Simulation summary

Calculations on the C_i–V_Ca complex in CaSi (calcium monosilicide) (#63) with r2SCAN + defect scattering theory (remark: not checked against measurements; only metastable, as the same atoms are lower as a pair) yield a residual resistivity in the dilute limit (averaged over directions) of 66.1 μΩ cm per at.%, a residual resistivity in the dilute limit (along a) of 50.6 μΩ cm per at.%, a residual resistivity in the dilute limit (along b) of 103 μΩ cm per at.% and a residual resistivity in the dilute limit (along c) of 45.0 μΩ cm per at.%. Calculations on the aqueous cleavage of the Ti-N bond of Ti(OH)3-NHTi(OH)3 (a cluster model of the oxidised surface of a nitride of Ti) by acetic acid (3 further explicit waters, etchant at 1 mol/L, a path on which the metal first binds the new group) with PBE0-D3(BJ)/SMD//B3LYP-D4 (remark: this method missed its lab check; includes the metal's uptake of water; the metal may hold too few waters; forms with a further bridge, which can be much lower, were left out) yield a Gibbs energy of the reactant complex relative to the separated reactants (25 °C) of -26.0 kJ/mol, a Gibbs energy of the first transition state relative to the separated reactants (Ti-O forms, 25 °C) of -9.7 kJ/mol, a Gibbs energy of the intermediate relative to the separated reactants (with the bond whole and a new group other than water on the metal, 25 °C) of -32.0 kJ/mol and a Gibbs energy of the product complex relative to the separated reactants (25 °C) of -80.5 kJ/mol. Calculations on an O atom (bonded to 1 In and 2 Ga; 3.88 Å from the defect) at an O vacancy holding one H (charge -1; as H on metal; the missing O was bonded to 2 In, 1 Ga and 1 Zn; nearest metals In at 1.7 Å, Zn at 2.2 Å, Ga at 2.3 Å, In at 3.1 Å and Ga at 3.4 Å) in amorphous mixed oxide of indium, gallium and zinc in the atomic proportions 2:3:1 with HSE06 on r2SCAN geometries (remark: such values missed their lab check; a learned potential made the glass; it may ionize in a larger cell; metals trap two of the electrons, and in HSE06 such forms are almost never as stable as charge +1) yield a quadrupole coupling C_Q of ¹⁷O of 4.87 MHz. With PBEsol on HSE06 geometries, we obtain for the point defect Y_Ge in α-quartz germanium dioxide (#152) (charge +2, spin 3/2, about C1 symmetry, nucleus: O with 1 Ge at 1.83 Å and 1 Y at 2.27 Å, 2.92 Å from the atom with the most spin) (remark: a lower, rearranged state exists; a state with opposed spins is lower; the ground state is unsure) an isotropic ¹⁷O hyperfine coupling a of -7.49 MHz, an axial ¹⁷O hyperfine coupling b (A∥ = a + 2b) of -30.2 MHz, a quadrupole coupling eQVzz/h of ¹⁷O of -8.73 MHz and a net spin on the atom (in its Voronoi cell) of 0.622 electrons. With DD-PBE0 on r2SCAN geometries, we obtain for an Mo atom inserted into amorphous SrTiO3 (charge state +4, EF at midgap, averaged over the lowest-energy site of each cell) (remark: not checked against measurements; a learned potential made the glass) a solution energy (against a free Mo atom) of -6.58 eV. With r2SCAN+rVV10//rev-vdW-DF2, we obtain for the dissociation of adsorbed HCOOH to adsorbed HCOO and H on Mo(110) with 2.3 preadsorbed acetylacetonate ligands per nm² (1.75 nm² cell, acac: acetylacetonate) (remark: the same calculation in rev-vdW-DF2 missed its lab check on clean surfaces' barriers; the layer has a lower arrangement that the search missed; any barrier to entering the layer is left out) an energy of the transition state relative to the gas-phase reactant of -1.26 eV. Calculations on O interstitial in amorphous In-Ga-Zn-O (In:Ga:Zn = 2:1:1) (where the defect of charge 0 is a peroxide species, first O coordinated to Ga at 2.05 Å and In at 2.49 and 2.60 Å, second to In at 2.15 and 2.21 Å) with HISS (remark: a learned potential made the glass; not checked against measurements, and a related check on crystals missed; a single hole may be bound too weakly; one site in one model; a lower form of another sort isn't counted) yield a transition level below conduction band (-1/-2) of 2.06 eV and a transition level above valence band (-1/-2) of 1.17 eV. Calculations on Co (cobalt) (#194) (sheared along [0001] on (10-10), cell otherwise free to relax) with DFT-PBEsol yield a true shear stress (at 1.4% shear strain) of 1.58 GPa, a true shear stress (at 3.5% shear strain) of 3.89 GPa, a true shear stress (at 7% shear strain) of 7.21 GPa, a true shear stress (at 8.8% shear strain) of 8.31 GPa, a true shear stress (at 9.7% shear strain) of 8.46 GPa and a true shear stress (at 10.5% shear strain) of 8.36 GPa. With transition-state theory with Eckart tunneling on CCSD(T)//ωB97X-D3(BJ), we obtain for the gas-phase protolysis SiHCl2NH2 + NH3 → SiCl2(NH2)2 + H2 (remark: the same calculation in ωB97M-V missed its lab check on rates) a log10 of the rate constant in cm³ molecule⁻¹ s⁻¹ (100 °C, high-pressure limit) of -33.3, a log10 of the rate constant in cm³ molecule⁻¹ s⁻¹ (200 °C, high-pressure limit) of -29.4, a log10 of the rate constant in cm³ molecule⁻¹ s⁻¹ (300 °C, high-pressure limit) of -26.8 and a log10 of the rate constant in cm³ molecule⁻¹ s⁻¹ (400 °C, high-pressure limit) of -24.9. Calculations on the band of the rock of CH3 bonded to C (mixed with the skeletal bend at Mo bonded to four N; the 4th highest in wavenumber of 4 such; one mode per cell) at the reacting site after the step N-H* + Mo(NtBu)2(NMe2)2 → N-Mo(NtBu)2(NMe2)* + HNMe2 on β-Si3N4(0001) with 6.0 NH2 and 6.0 NH per nm² (1.5 nm² cell) with r2SCAN+rVV10 (remark: such values missed their lab check in r2SCAN+rVV10; the product may have lower forms; less sure, as it couples to atoms that were held) yield a harmonic wavenumber of 314 cm-1 and a harmonic wavenumber with D in place of H of 278 cm-1. With DD-PBE0, we obtain for diffusion of the O self-interstitial along the (10-14) twin boundary in corundum Al2O3 (with charge 0) (remark: the same calculation in r2SCAN missed its lab check) a migration barrier (along [-12-10]) of 2.43 eV, a migration barrier (along [-2021]) of 2.43 eV, a migration barrier in the easiest direction minus the bulk's of 0.77 eV and a migration barrier in the easiest direction minus the bulk's, plus the segregation energy of -1.40 eV. Calculations on Ir/Ir(111), single adatom at a B-type step with alternating Ir and Ni edge atoms with transition-state theory on RPBE with PBEsol's prefactor (remark: the same calculation in r2SCAN+rVV10 missed its lab check on barriers; the adatom is metastable, as it's lower once it enters or rearranges the surface; the added element's arrangement is assumed; the prefactor is assumed, and may be tenfold off) yield a rate per path of descending the step by exchange (25 °C) of 18000 s⁻¹, a rate per path of descending the step by exchange (100 °C) of 800000 s⁻¹, a rate per path of descending the step by exchange (250 °C) of 5.9e+07 s⁻¹ and a rate per path of descending the step by exchange (400 °C) of 6.4e+08 s⁻¹. With r2SCAN molecular dynamics, we obtain for a recoiling Sb atom in Sb2Te3 (tetradymite structure, bonded to 6 Te, 140-atom cell at 0 K, at r2SCAN+rVV10's lattice, kicked along [-0.49 -0.51 1 -0.26], 24° from pointing at a bonded neighbour, on a line that passes 1.3 Å from the Te atom 2.9 Å ahead, one trajectory after a recoil of 13.1 eV) a potential energy over the perfect crystal's (at 7.67 fs) of 0.24 eV, a potential energy over the perfect crystal's (at 10.16 fs) of 0.43 eV, a potential energy over the perfect crystal's (at 15.21 fs) of 1.07 eV, a potential energy over the perfect crystal's (at 23.13 fs) of 2.99 eV, a potential energy over the perfect crystal's (at 35.79 fs) of 6.00 eV and a potential energy over the perfect crystal's (at 52.66 fs) of 4.22 eV. Calculations on a free-standing 0.42 nm thick (10-10) film of Ni2Al3 (P-3m1) (4 atomic layers, both faces Al-terminated) with RPBE on rescaled r2SCAN geometries yield a density of states at the Fermi level of 0.317 states/(eV atom). With RPBE on r2SCAN+rVV10 geometries, we obtain for one V atom on a free-standing GaSe monolayer missing one Se atom from its upper face (remark: the same calculation in r2SCAN+rVV10 missed its lab check) a binding energy (at its deepest site, against the free atom, positive if bound) of 4.03 eV, an energy relative to the free atom (at the transition state for passing through) of -1.48 eV, an energy relative to an adatom on the pristine sheet (at its deepest site) of -3.20 eV and an energy relative to an adatom on the pristine sheet (at the transition state for passing through) of -0.65 eV. Calculations on an O atom (bonded to 3 In and 1 Zn; 2.69 Å from the defect) at interstitial H (charge -1; as H on metal; nearest metals Zn at 1.7 Å, Zn at 1.9 Å, In at 2.3 Å, Zn at 2.5 Å and Zn at 3.1 Å) in amorphous mixed oxide of indium, gallium and zinc in the atomic proportions 5:1:6 with LAK on r2SCAN geometries (remark: such values missed their lab check; a learned potential made the glass; usually not the lowest form at this charge; includes a lasting rearrangement of the glass; the sign means little, as η is near 1) yield a quadrupole coupling C_Q of ¹⁷O of -2.46 MHz. Calculations on Gd on Al's site in Al7BN8 (Cm) (an ordered alloy, on the 4b site with 4 N neighbours at a mean 1.90 Å) with DFT (r2SCAN) (remark: this charge state isn't settled) yield a Bader charge of the Gd atom (defect charge +3) of 1.91 e. Calculations on the reaction P-O + CH3OH → P-OCH3 + H-O of one molecule with one P-O bond in phosphosilicate glass with one P to eight Si (modelled as Si32P4O74) (at one 1.56 Å bond picked as typical, with the attacked P bonded to 4 O, and the leaving O to 1 P and 1 Si at an angle of 144° to the bond) with PBE0-D3(BJ) on r2SCAN+rVV10 geometries (remark: the glass is a bond-switching model; the highest of 2 saddles; the H passes by way of another atom; a higher saddle may lie on the way) yield a calculated gap of the cell at Γ (at the transition state) of 7.27 eV. With PBEsol + defect scattering theory, we obtain for the N_i–V_Si complex in Pt2Si (diplatinum silicide) (#139) (in a hole beside the vacant site) (remark: not checked against measurements) a residual resistivity in the dilute limit (averaged over directions) of 24.9 μΩ cm per at.%. With PBEsol ΔSCF on HSE06 geometries, we obtain for an O atom (bonded to 1 P at 1.61 Å and 1 Si at 1.63 Å with an angle of 153°; bonded to the added P; 1.8 Å into the amorphous SiO2 from the interface) at a Si dangling bond (backed by two O and one Si) with P in place of the Si (charge 0; 1.5 Å into the amorphous SiO2 from the interface) in a stack of (110)Si/SiO2 structure (remark: atoms' shifts narrowly missed their lab check; one small model of the interface) a core-level O 1s binding-energy shift (relative to the mean line inside the amorphous SiO2 without the defect) of -0.56 eV, an initial-state part of the O 1s shift (relative to the mean line inside the amorphous SiO2 without the defect) of 0.41 eV and a final-state (screening) part of the O 1s shift (relative to the mean line inside the amorphous SiO2 without the defect) of -0.97 eV. With LAK ΔSCF on r2SCAN geometries, we obtain for an O atom (neighbours Ga at 1.82 Å (which has 4 O), Ga at 1.91 Å (5 O), Ga at 1.95 Å (5 O); 3.56 Å from the defect) at an O vacancy holding one H (charge -1; as H on metal; the missing O was bonded to 3 Ga; nearest metals Ga at 1.8 Å, Ga at 1.8 Å, Ga at 2.5 Å, Ga at 3.4 Å and Ga at 3.7 Å) in amorphous Ga-Zn-O with Ga:Zn = 5:1 (remark: not checked against measurements; a learned potential made the glass; metals trap two of the electrons; without the cell's charged background, about 0.2 eV higher per unit of positive charge) a core-level O 1s binding-energy shift (relative to its element's mean in the defect-free film) of -0.27 eV. With r2SCAN-D4/SMD//B3LYP-D4, we obtain for the Hf–N bond-breaking step in wet etching of surface-oxidized hafnium nitride by aqueous H2O2 (Hf(OH)3-NH2 cluster, no O–O scission) (3 additional explicit waters, etchant concentration 1 mol/L, via initial coordination of the entering group to the metal) (remark: this method missed its lab check; includes the metal's uptake of water; the metal may hold too few waters) a Gibbs energy of the third intermediate relative to the separated reactants (with the bond whole and a new group other than water on the metal, 25 °C) of -143.5 kJ/mol, a Gibbs energy of the fourth transition state relative to the separated reactants (Hf-N breaks, 25 °C) of -93.1 kJ/mol and a Gibbs energy of the product complex relative to the separated reactants (25 °C) of -122.9 kJ/mol. Calculations on the reaction SiH2Cl2* → SiHCl2* + H* on Si-terminated Mo3Si(110) precovered with 17.7 Mo per nm² (1.35 nm² cell) with rev-vdW-DF2 (remark: not checked against measurements; an adsorbed state may be short-lived; it may split as it lands) yield a reaction energy (each species adsorbed separately) of -2.45 eV. With transition-state theory on RPBE with r2SCAN+rVV10's prefactor, we obtain for a single Ru adatom at a B step (with a triangular microfacet) of Os(0001) (remark: the same calculation in r2SCAN+rVV10 missed its lab check on barriers; functionals disagree on its spin) a rate per path of descending the step by a hop (25 °C) of 2e+07 s⁻¹, a rate per path of descending the step by a hop (100 °C) of 2e+08 s⁻¹, a rate per path of descending the step by a hop (250 °C) of 2.8e+09 s⁻¹ and a rate per path of descending the step by a hop (400 °C) of 1.2e+10 s⁻¹. With r2SCAN with semicore states, we obtain for an O atom (bonded to 3 Ga at 1.87 to 1.91 Å) in amorphous Ga-Zn-O with Ga:Zn = 1:2 (defect-free quenched configuration #3) (remark: such values missed their lab check; a learned potential made the glass) a quadrupole coupling C_Q of ¹⁷O of 5.86 MHz. With hybrid DFT (HSE06), we obtain for the point defect Mn_B in c-boron nitride (charge -1, spin 5/2, about Td symmetry, nucleus: N with 4 B at 1.56 to 1.59 Å, 3.0 Å from the atom with the most spin, mean of 12 alike) a net p spin on the atom (in its PAW sphere) of 0.004 electrons. Calculations on the band of the antisymmetric Ge-H stretch of GeH3 bonded to Ge (mixed with the antisymmetric Ge-H stretch of GeH3 bonded to Si; 2 modes per cell) at the reacting site after the step Ge2H6(g) → GeH3* + GeH3* (at the two atoms of one dimer (bare Si and bare Ge)) on H/Si(001)-(2×1) (fully covered apart from the reacting sites) (2.4 nm² supercell) with r2SCAN+rVV10 (remark: the product may have lower forms) yield a mean length of the stretching bonds of 1.529 Å and a Cartesian force constant between the bond's two atoms (along the bond) of 15.7 eV/Å². With TASK on r2SCAN+rVV10 geometries, we obtain for a shorted capacitor of polar (Pca21) HfO2 (001) between Hf(0001) electrodes (8 cation planes thick, hcp Hf strained to fit the film, abrupt single-domain model, polarization counted from cubic fluorite) (remark: the same calculation in r2SCAN+rVV10 missed its lab check; the electrode is strained by up to 5.6%; includes any change in the interface's bonding) a change in the electron barrier on polarization switching (pointing away from the electrode minus toward it) of -0.64 eV. With PBEsol on rescaled r2SCAN geometries, we obtain for a free-standing 0.97 nm diameter [110] nanowire of Al3Hf (I4/mmm) (D022 structure, 24 atoms per repeat, as Al18Hf6) a density of states at the Fermi level of 0.644 states/(eV atom). Calculations on gaseous GaCl2(iPr-amd) (name: dichloro(N,N'-diisopropylacetamidinato)gallium) with binary-encounter-Bethe (BEB) theory on G0W0 levels//ωB97X-D3(BJ) (remark: this method missed its lab check) yield a peak total electron-impact ionization cross section of 35.5 Å². Calculations on the reaction Cu(hfac)(cod)* → Cu(cyclo[CCH2CH2CHCHCH2CH2CH])(hfac)* + H* on Al-terminated θ-CuAl2(001) precovered with 13.7 H per nm² (1.83 nm² cell, cod: 1,5-cyclooctadiene, hfac: hexafluoroacetylacetonate) with r2SCAN+rVV10//rev-vdW-DF2 (remark: the same calculation in rev-vdW-DF2 missed its lab check on clean surfaces' barriers; the barrier may be too high, as the path starts above the reactants' lowest state; the surface itself rearranges; the layer rearranges into a higher form than its reference, and a lower one may exist; may include a further rebuilding of the surface; a lower path, on which other bonds change too, may exist; it binds differently on the clean surface) yield an energy of the transition state less that on the clean surface, both relative to the gas of 1.47 eV. Calculations on gaseous SbH2(vinyl) (name: dihydrido(vinyl)antimony) with binary-encounter-Bethe (BEB) theory on G0W0 levels//ωB97X-D3(BJ) (remark: not checked against measurements) yield a total electron-impact ionization cross section at 10 eV of 0.132 Å², a total electron-impact ionization cross section at 12 eV of 0.896 Å², a total electron-impact ionization cross section at 15 eV of 2.59 Å², a total electron-impact ionization cross section at 20 eV of 5.22 Å², a total electron-impact ionization cross section at 30 eV of 8.66 Å² and a total electron-impact ionization cross section at 50 eV of 10.8 Å².